Relaxed structures from a DFT study of Te on Ge's site at the perfect screw dislocation in Ge (Fd-3m)

They can include metastable forms and reference structures, such as a clean host or a free molecule. Learned potentials proposed many of the starting structures, and made any amorphous part.

The defect in the dipole's cell (Ge575Te), relaxed in r2SCAN:
576
Lattice="21.2816 -19.7002 2.0054 20.7081 19.7002 -2.014 0 0 16.0607" pbc="T T T"
Ge 30.163 10.254 -1.003
Ge 27.831 9.48 -0.77
Ge 13.87 6.903 -0.656
Ge 13.88 9.36 -0.719
Ge 25.519 6.197 -0.56
Ge 16.194 10.204 -0.58
Ge 23.174 10.287 -0.565
Ge 16.191 12.663 -0.551
Ge 25.487 13.59 -0.605
Ge 18.555 6.14 -0.486
Ge 20.868 6.985 -0.475
Ge 20.859 9.443 -0.518
Ge 23.168 12.747 -0.514
Ge 18.504 13.505 -0.47
Ge 18.587 3.684 -0.337
Ge 18.48 15.962 -0.333
Ge 20.784 16.816 -0.312
Ge 20.719 19.27 -0.06
Ge 16.444 0.386 -0.032
Ge 40.812 0.395 -0.001
Ge 14.188 -0.471 0.052
Ge 5.84 0.472 0.094
Ge 30.07 0.552 0.287
Ge 25.757 -3.655 0.404
Ge 14.11 -2.934 0.371
Ge 5.718 2.919 0.373
Ge 36.063 3.615 0.39
Ge 33.751 2.747 0.524
Ge 28.075 -2.811 0.557
Ge 8.049 3.668 0.623
Ge 11.819 -6.293 0.745
Ge 11.833 -3.874 0.662
Ge 8.054 6.147 0.732
Ge 30.468 -6.97 0.875
Ge 31.345 6.969 0.882
Ge 30.472 -9.436 0.956
Ge 10.369 9.418 1.01
Ge 31.347 9.428 0.953
Ge 9.466 -6.987 1.083
Ge 10.367 6.952 1.093
Ge 32.782 -6.168 1.231
Ge 28.991 6.277 1.218
Ge 12.704 10.193 1.24
Ge 32.783 -3.689 1.34
Ge 28.983 3.858 1.302
Ge 26.673 10.291 1.289
Ge 26.674 12.758 1.349
Ge 7.065 -2.772 1.437
Ge 12.756 2.798 1.407
Ge 15.054 6.107 1.401
Ge 17.366 9.401 1.445
Ge 24.347 9.474 1.426
Ge 15.017 13.479 1.444
Ge 22.041 6.17 1.54
Ge 17.373 6.943 1.495
Ge 24.355 7.015 1.458
Ge 19.682 10.243 1.489
Ge 19.671 12.701 1.531
Ge 21.984 13.544 1.519
Ge 4.753 -3.642 1.567
Ge 35.115 -2.946 1.584
Ge 26.704 2.924 1.591
Ge 15.072 3.646 1.557
Ge 10.755 -0.569 1.674
Ge 19.76 2.863 1.705
Ge 22.066 3.711 1.681
Ge 21.952 16.001 1.665
Ge 34.983 -0.501 1.863
Ge 26.635 0.461 1.908
Ge 17.539 -0.443 2.035
Ge 24.377 -0.391 1.993
Ge 2.294 0.424 1.983
Ge 12.97 0.372 1.969
Ge 19.841 0.409 1.981
Ge 37.299 0.365 1.98
Ge 6.972 -0.343 2.126
Ge 20.04 -16.851 2.265
Ge 22.344 -15.996 2.287
Ge 22.239 -3.687 2.296
Ge 17.586 -2.899 2.268
Ge 24.544 -2.837 2.341
Ge 37.247 2.814 2.346
Ge 22.329 -13.537 2.422
Ge 19.956 -6.991 2.432
Ge 22.269 -6.144 2.441
Ge 15.284 -3.75 2.378
Ge 4.549 3.733 2.386
Ge 17.643 -12.771 2.467
Ge 24.639 -12.687 2.51
Ge 17.639 -10.311 2.519
Ge 24.647 -10.227 2.533
Ge 19.948 -9.451 2.457
Ge 15.291 -6.207 2.518
Ge 15.324 -13.617 2.565
Ge 26.965 -6.917 2.618
Ge 10.621 -2.896 2.606
Ge 12.97 -9.496 2.728
Ge 26.96 -9.374 2.684
Ge 12.98 -7.046 2.739
Ge 29.316 -3.648 2.694
Ge 32.541 3.635 2.66
Ge 29.302 -6.12 2.819
Ge 9.203 3.007 2.757
Ge 32.533 6.102 2.811
Ge 30.097 0.596 2.93
Ge 9.102 0.597 3.048
Ge 30.169 10.267 3.017
Ge 33.985 -7.054 3.236
Ge 8.296 -6.127 3.16
Ge 30.192 3.005 3.225
Ge 11.554 6.112 3.17
Ge 8.315 -3.655 3.285
Ge 11.552 3.642 3.318
Ge 27.841 7.021 3.29
Ge 13.87 9.398 3.302
Ge 27.84 9.48 3.276
Ge 31.627 -2.896 3.37
Ge 13.876 6.933 3.366
Ge 16.194 10.213 3.435
Ge 23.171 10.278 3.449
Ge 25.483 13.578 3.398
Ge 18.548 6.132 3.527
Ge 25.52 6.203 3.462
Ge 20.863 6.977 3.536
Ge 20.855 9.436 3.494
Ge 16.184 12.669 3.464
Ge 23.166 12.737 3.498
Ge 18.498 13.513 3.547
Ge 36.285 -3.764 3.588
Ge 3.547 -2.843 3.634
Ge 16.265 2.822 3.623
Ge 25.538 3.748 3.592
Ge 38.592 -2.919 3.697
Ge 23.236 2.899 3.711
Ge 18.575 3.673 3.674
Ge 18.473 15.972 3.687
Ge 20.778 16.82 3.708
Ge 38.533 -0.462 3.932
Ge 27.968 -0.339 3.859
Ge 3.384 -0.399 3.984
Ge 21.006 -0.411 4.019
Ge 16.306 0.376 3.989
Ge 23.289 0.446 3.989
Ge 33.969 0.363 3.997
Ge 40.836 0.387 3.985
Ge 20.695 19.272 3.986
Ge 13.988 -0.488 4.101
Ge 5.639 0.457 4.075
Ge 23.531 -16.824 4.259
Ge 18.855 -16.047 4.306
Ge 18.76 -3.708 4.292
Ge 21.069 -2.865 4.269
Ge 31.752 -0.57 4.3
Ge 18.821 -13.587 4.446
Ge 21.135 -12.742 4.433
Ge 21.167 -10.281 4.434
Ge 18.77 -6.166 4.416
Ge 25.749 -3.63 4.414
Ge 14.109 -2.935 4.383
Ge 5.717 2.918 4.389
Ge 36.056 3.631 4.417
Ge 25.819 -13.509 4.513
Ge 16.45 -9.482 4.526
Ge 23.471 -9.399 4.517
Ge 16.463 -7.022 4.515
Ge 23.466 -6.939 4.468
Ge 28.065 -2.769 4.544
Ge 14.152 -12.794 4.62
Ge 25.785 -6.096 4.577
Ge 11.778 -3.686 4.638
Ge 33.741 2.785 4.574
Ge 28.138 -12.687 4.696
Ge 14.139 -10.339 4.687
Ge 28.148 -10.23 4.7
Ge 11.774 -6.165 4.745
Ge 7.993 3.857 4.679
Ge 8.011 6.276 4.762
Ge 30.472 -6.983 4.895
Ge 31.351 6.951 4.887
Ge 30.473 -9.443 4.968
Ge 10.374 9.427 5.029
Ge 31.344 9.415 4.964
Ge 9.461 -6.969 5.109
Ge 10.365 6.968 5.102
Ge 32.827 -6.297 5.231
Ge 29.036 6.149 5.247
Ge 32.837 -3.878 5.315
Ge 12.701 10.211 5.287
Ge 26.656 10.316 5.302
Ge 7.074 -2.813 5.418
Ge 29.038 3.671 5.355
Ge 15.052 6.091 5.413
Ge 24.342 9.472 5.442
Ge 26.657 12.771 5.369
Ge 12.766 2.76 5.452
Ge 17.371 6.937 5.511
Ge 24.346 7.014 5.475
Ge 17.365 9.399 5.458
Ge 19.684 10.241 5.501
Ge 19.676 12.702 5.542
Ge 15.02 13.48 5.469
Ge 21.991 13.548 5.531
Ge 4.759 -3.662 5.569
Ge 35.116 -2.95 5.597
Ge 26.705 2.927 5.606
Ge 15.08 3.625 5.576
Ge 22.033 6.173 5.554
Ge 9.07 0.55 5.69
Ge 19.753 2.863 5.716
Ge 22.059 3.716 5.693
Ge 21.963 16.008 5.676
Ge 35.182 -0.491 5.912
Ge 26.835 0.481 5.889
Ge 6.856 -0.389 5.991
Ge 17.534 -0.448 6.001
Ge 24.516 -0.378 6.001
Ge 19.817 0.408 5.969
Ge 37.438 0.36 6.003
Ge 12.854 0.328 6.132
Ge 2.289 0.422 6.055
Ge 20.042 -16.86 6.272
Ge 22.355 -16.035 6.293
Ge 19.83 -9.372 6.285
Ge 22.25 -3.666 6.315
Ge 17.579 -2.902 6.277
Ge 22.358 -13.571 6.393
Ge 19.955 -6.923 6.449
Ge 22.29 -6.128 6.446
Ge 15.278 -3.753 6.397
Ge 24.564 -2.825 6.365
Ge 37.256 2.802 6.355
Ge 4.548 3.727 6.4
Ge 17.64 -12.778 6.472
Ge 24.664 -12.708 6.53
Ge 17.577 -10.319 6.536
Ge 24.678 -10.252 6.503
Ge 15.286 -6.21 6.525
Ge 15.317 -13.609 6.593
Ge 26.963 -6.94 6.624
Ge 9.204 2.875 6.624
Ge 12.964 -9.496 6.715
Ge 26.993 -9.405 6.689
Ge 12.968 -7.036 6.703
Ge 29.279 -3.654 6.677
Ge 32.502 3.635 6.706
Ge 29.287 -6.124 6.828
Ge 10.624 -3.022 6.769
Ge 32.512 6.106 6.836
Ge 31.721 -0.614 6.943
Ge 30.166 10.254 7.028
Ge 10.726 -0.613 7.061
Ge 8.277 -6.125 7.185
Ge 31.629 -3.024 7.238
Ge 11.533 6.105 7.179
Ge 33.98 -7.033 7.304
Ge 8.276 -3.658 7.331
Ge 11.513 3.633 7.302
Ge 27.831 7.03 7.254
Ge 13.878 9.361 7.311
Ge 27.833 9.48 7.261
Ge 30.195 2.882 7.387
Ge 13.87 6.903 7.374
Ge 25.487 13.59 7.425
Ge 18.555 6.14 7.544
Ge 25.519 6.197 7.47
Ge 20.858 9.443 7.512
Ge 16.193 10.205 7.45
Ge 23.175 10.287 7.465
Ge 16.191 12.664 7.48
Ge 23.168 12.747 7.517
Ge 36.282 -3.765 7.602
Ge 3.568 -2.847 7.64
Ge 16.282 2.831 7.649
Ge 25.533 3.741 7.613
Ge 20.868 6.984 7.555
Ge 18.504 13.505 7.56
Ge 38.585 -2.917 7.723
Ge 23.227 2.898 7.718
Ge 18.586 3.683 7.693
Ge 18.479 15.963 7.699
Ge 20.783 16.816 7.719
Ge 33.854 0.318 7.862
Ge 38.529 -0.464 8.003
Ge 3.524 -0.398 8.009
Ge 20.982 -0.411 8.008
Ge 27.855 -0.377 8.02
Ge 16.445 0.385 7.998
Ge 23.284 0.441 7.955
Ge 40.812 0.391 8.031
Ge 20.718 19.271 7.975
Ge 14.188 -0.47 8.082
Ge 5.84 0.471 8.126
Ge 23.523 -16.819 8.296
Ge 18.861 -16.063 8.321
Ge 18.753 -3.705 8.309
Ge 21.062 -2.865 8.286
Ge 30.072 0.556 8.318
Ge 25.764 -3.637 8.434
Ge 14.11 -2.933 8.4
Ge 5.719 2.917 8.408
Ge 36.061 3.61 8.425
Ge 18.771 -13.604 8.472
Ge 25.832 -13.515 8.548
Ge 21.147 -12.981 8.461
Te 21.142 -10.259 8.5
Ge 16.445 -7.017 8.535
Ge 23.469 -6.884 8.498
Ge 18.755 -6.166 8.451
Ge 14.136 -12.78 8.644
Ge 16.443 -9.473 8.567
Ge 23.714 -9.325 8.551
Ge 25.808 -6.097 8.596
Ge 28.083 -2.801 8.591
Ge 33.748 2.746 8.556
Ge 14.123 -10.313 8.706
Ge 11.833 -3.874 8.692
Ge 8.05 3.667 8.654
Ge 28.14 -12.666 8.765
Ge 28.143 -10.213 8.757
Ge 11.819 -6.293 8.775
Ge 8.057 6.146 8.767
Ge 30.469 -6.969 8.906
Ge 31.345 6.97 8.914
Ge 30.478 -9.434 8.987
Ge 10.37 9.418 9.045
Ge 31.347 9.428 8.986
Ge 9.467 -6.988 9.114
Ge 10.37 6.953 9.124
Ge 28.991 6.278 9.249
Ge 32.783 -6.167 9.262
Ge 28.983 3.859 9.333
Ge 12.705 10.193 9.272
Ge 26.674 10.29 9.319
Ge 32.784 -3.688 9.371
Ge 12.755 2.799 9.439
Ge 15.054 6.107 9.432
Ge 26.674 12.758 9.38
Ge 7.066 -2.773 9.467
Ge 17.373 6.943 9.525
Ge 24.355 7.014 9.488
Ge 17.365 9.401 9.475
Ge 24.348 9.473 9.456
Ge 19.681 10.243 9.519
Ge 15.018 13.481 9.475
Ge 21.984 13.544 9.549
Ge 4.754 -3.642 9.598
Ge 35.116 -2.945 9.615
Ge 26.704 2.925 9.622
Ge 15.072 3.646 9.588
Ge 22.041 6.17 9.571
Ge 19.671 12.701 9.562
Ge 10.755 -0.569 9.705
Ge 19.76 2.863 9.736
Ge 22.066 3.711 9.712
Ge 21.952 16.001 9.696
Ge 34.983 -0.5 9.895
Ge 26.636 0.462 9.938
Ge 24.377 -0.389 10.024
Ge 2.293 0.426 10.018
Ge 12.97 0.372 10
Ge 19.841 0.409 10.013
Ge 37.299 0.366 10.013
Ge 17.54 -0.444 10.066
Ge 6.971 -0.344 10.158
Ge 20.035 -16.854 10.305
Ge 22.346 -16.019 10.324
Ge 22.24 -3.678 10.329
Ge 17.587 -2.9 10.305
Ge 15.283 -3.747 10.41
Ge 24.548 -2.834 10.375
Ge 37.247 2.815 10.382
Ge 4.548 3.734 10.419
Ge 22.353 -13.557 10.515
Ge 17.637 -12.786 10.526
Ge 24.662 -12.699 10.542
Ge 19.951 -6.929 10.473
Ge 22.283 -6.136 10.498
Ge 15.312 -13.621 10.6
Ge 17.576 -10.326 10.564
Ge 24.686 -10.24 10.628
Ge 15.287 -6.203 10.558
Ge 10.622 -2.896 10.637
Ge 19.839 -9.369 10.718
Ge 26.994 -9.368 10.727
Ge 26.972 -6.91 10.659
Ge 29.321 -3.645 10.725
Ge 32.539 3.636 10.691
Ge 12.971 -9.496 10.767
Ge 12.978 -7.046 10.771
Ge 9.203 3.007 10.789
Ge 32.532 6.103 10.843
Ge 29.311 -6.117 10.853
Ge 30.097 0.596 10.962
Ge 30.169 10.267 11.049
Ge 9.102 0.597 11.079
Ge 8.297 -6.128 11.191
Ge 11.554 6.111 11.202
Ge 33.986 -7.054 11.267
Ge 8.315 -3.656 11.316
Ge 30.191 3.005 11.256
Ge 27.84 7.021 11.321
Ge 13.87 9.398 11.334
Ge 27.84 9.48 11.307
Ge 31.631 -2.894 11.402
Ge 11.551 3.643 11.351
Ge 13.876 6.933 11.397
Ge 25.483 13.577 11.427
Ge 25.52 6.203 11.493
Ge 20.855 9.436 11.524
Ge 16.194 10.213 11.466
Ge 23.171 10.278 11.479
Ge 16.185 12.67 11.495
Ge 23.166 12.737 11.528
Ge 36.286 -3.762 11.62
Ge 25.538 3.747 11.624
Ge 18.547 6.132 11.557
Ge 20.863 6.977 11.566
Ge 18.498 13.514 11.577
Ge 38.592 -2.917 11.728
Ge 3.547 -2.843 11.665
Ge 16.265 2.822 11.654
Ge 23.235 2.898 11.742
Ge 18.575 3.673 11.705
Ge 18.474 15.973 11.718
Ge 20.778 16.821 11.738
Ge 27.968 -0.34 11.889
Ge 38.535 -0.459 11.964
Ge 3.384 -0.399 12.018
Ge 16.306 0.376 12.021
Ge 23.289 0.445 12.021
Ge 33.97 0.366 12.029
Ge 40.836 0.394 12.019
Ge 20.696 19.273 12.016
Ge 13.988 -0.487 12.132
Ge 21.006 -0.411 12.051
Ge 5.638 0.459 12.106
Ge 23.529 -16.821 12.311
Ge 18.855 -16.045 12.347
Ge 18.761 -3.708 12.332
Ge 21.071 -2.866 12.309
Ge 31.754 -0.569 12.332
Ge 25.751 -3.63 12.448
Ge 14.109 -2.935 12.417
Ge 5.715 2.92 12.424
Ge 18.821 -13.586 12.505
Ge 21.134 -12.739 12.498
Ge 16.463 -7.021 12.55
Ge 23.467 -6.939 12.527
Ge 18.772 -6.166 12.491
Ge 36.058 3.636 12.452
Ge 25.82 -13.509 12.565
Ge 21.169 -10.28 12.574
Ge 16.449 -9.48 12.602
Ge 23.475 -9.398 12.582
Ge 25.787 -6.096 12.617
Ge 28.066 -2.77 12.575
Ge 33.742 2.789 12.604
Ge 14.151 -12.793 12.66
Ge 28.141 -12.688 12.729
Ge 14.139 -10.338 12.728
Ge 11.778 -3.685 12.669
Ge 7.992 3.857 12.711
Ge 28.153 -10.231 12.754
Ge 11.774 -6.164 12.779
Ge 8.01 6.276 12.798
Ge 30.474 -6.984 12.93
Ge 31.35 6.951 12.919
Ge 30.477 -9.444 13.005
Ge 31.343 9.415 12.996
Ge 9.461 -6.969 13.14
Ge 10.364 6.967 13.134
Ge 10.377 9.426 13.064
Ge 32.829 -6.296 13.262
Ge 32.841 -3.877 13.346
Ge 29.035 6.149 13.278
Ge 12.703 10.211 13.319
Ge 26.655 10.316 13.332
Ge 7.074 -2.813 13.448
Ge 29.036 3.67 13.386
Ge 15.053 6.091 13.444
Ge 26.657 12.771 13.399
Ge 12.766 2.759 13.483
Ge 17.371 6.937 13.541
Ge 24.346 7.014 13.505
Ge 17.366 9.399 13.488
Ge 24.341 9.472 13.472
Ge 19.684 10.241 13.532
Ge 15.02 13.481 13.499
Ge 4.759 -3.663 13.599
Ge 35.119 -2.945 13.629
Ge 26.704 2.925 13.638
Ge 15.08 3.625 13.607
Ge 22.033 6.173 13.585
Ge 19.676 12.702 13.572
Ge 21.991 13.548 13.561
Ge 9.07 0.55 13.721
Ge 19.753 2.863 13.747
Ge 22.058 3.716 13.724
Ge 21.963 16.008 13.706
Ge 35.186 -0.486 13.943
Ge 26.835 0.478 13.92
Ge 6.856 -0.39 14.021
Ge 17.534 -0.447 14.033
Ge 24.516 -0.382 14.033
Ge 19.818 0.409 14.001
Ge 37.442 0.369 14.034
Ge 2.288 0.428 14.086
Ge 12.854 0.328 14.163
Ge 20.046 -16.854 14.313
Ge 22.35 -16.005 14.334
Ge 22.251 -3.676 14.35
Ge 17.579 -2.901 14.315
Ge 15.279 -3.755 14.43
Ge 24.562 -2.829 14.4
Ge 37.271 2.814 14.385
Ge 4.543 3.736 14.431
Ge 22.335 -13.545 14.485
Ge 17.645 -12.76 14.531
Ge 19.953 -9.442 14.548
Ge 19.964 -6.984 14.493
Ge 22.278 -6.135 14.503
Ge 15.328 -13.604 14.628
Ge 24.645 -12.692 14.561
Ge 17.642 -10.301 14.577
Ge 24.647 -10.236 14.597
Ge 15.29 -6.212 14.565
Ge 26.97 -9.411 14.727
Ge 12.971 -7.036 14.734
Ge 26.961 -6.946 14.664
Ge 29.28 -3.657 14.706
Ge 9.205 2.875 14.654
Ge 32.501 3.635 14.737
Ge 12.963 -9.496 14.752
Ge 10.623 -3.022 14.8
Ge 29.284 -6.126 14.859
Ge 32.514 6.106 14.866
Ge 31.722 -0.615 14.974
Ge 10.726 -0.614 15.092
Ge 8.276 -6.124 15.216
Ge 11.533 6.105 15.209
Ge 33.981 -7.033 15.335
Ge 31.63 -3.025 15.268
Ge 11.513 3.633 15.332
Ge 27.831 7.03 15.284
Ge 8.276 -3.658 15.362
Ge 30.194 2.879 15.417
Ge 36.283 -3.764 15.632
Ge 25.532 3.741 15.643
Ge 3.568 -2.847 15.669
Ge 16.283 2.831 15.679
Ge 23.227 2.897 15.749
Ge 38.586 -2.915 15.753
Ge 33.855 0.319 15.892
Ge 38.53 -0.462 16.031
Ge 3.525 -0.399 16.035
Ge 20.982 -0.413 16.039
Ge 23.283 0.441 15.985
Ge 27.853 -0.385 16.053
Ge 23.519 -16.814 16.327
Ge 18.755 -3.716 16.341
Ge 21.061 -2.866 16.316
Ge 18.867 -16.031 16.353
Ge 18.836 -13.574 16.502
Ge 21.147 -12.726 16.491
Ge 21.151 -10.267 16.532
Ge 23.46 -6.954 16.528
Ge 18.773 -6.176 16.483
Ge 25.818 -13.506 16.578
Ge 16.46 -9.487 16.596
Ge 23.464 -9.413 16.578
Ge 16.461 -7.027 16.565
Ge 25.778 -6.116 16.624
Ge 14.137 -12.779 16.674
Ge 14.135 -10.311 16.734
Ge 28.13 -12.665 16.794
Ge 28.136 -10.212 16.787
